Computed values

1. In3Zr in I4/mmm: r²SCAN density of states within about 0.2 eV of the Fermi level 0.330 states/eV per atom, mean Fermi velocity 6.860 10⁵ m/s
2. Y4SnC2Bi in P-6m2, (11-20) face, t_film = 9.0 Å: HSE (remark: doubtful: it includes the strain energy of another functional's geometry) surface energy 1.2 J/m2
3. BiGaSe3 in P-1: HSE12s theoretical widest gap near the Fermi level 0.940 eV, theoretical gap between filled and empty levels 0.940 eV
4. Na3PS4 in Pmn2_1: r2SCANh onset of strong absorption (10 per μm) 5.057 eV, reflectance at 589 nm 9.771 %, refractive index at 589 nm 1.909, extinction coefficient at 589 nm 0.000, refractive index at 193 nm 2.210, extinction coefficient at 193 nm 0.918
5. Cd3Mg3Se2Te4 in P3m1: r2SCANh theoretical widest gap near the Fermi level 1.963 eV, theoretical gap between filled and empty levels 1.963 eV
6. MgSc3Pt2 in Pmc21, neutral Pt-on-Mg antisite, 24-atom cell, from the pure elements: optB88-vdW (remark: doubtful: it includes the strain energy of another functional's geometry) formation energy -0.5 eV
7. PdCu5Zn6 in Cmmm: GGA-PBEsol theoretical band gap 0.0 eV
8. Ga4N3As in Pmn21, neutral N vacancy (site 2 of 3), 32-atom cell: r²SCAN density of states within about 0.4 eV of the Fermi level 0.127 states/eV per atom
9. ZrNH in F-43m, (110) face, t_film = 3.5 Å: HSE distance between the film's outermost nuclei 2.142 Å, shortest distance between two atoms 1.985 Å
10. Fe9Ta2Sc in C2/m, point defect Pb_Ta, substituted fraction x = 1/6: r²SCAN (remark: doubtful: it includes the strain energy of another functional's geometry) substitution energy 1.0 eV
11. Hf2ZrSe6 in P-31m: LDA (remark: doubtful: it includes the strain energy of another functional's geometry) formation energy -1.3 eV/atom
12. AlNb2C MAX phase in P6_3/mmc: TASK density of states within about 0.4 eV of the Fermi level 0.315 states/eV per atom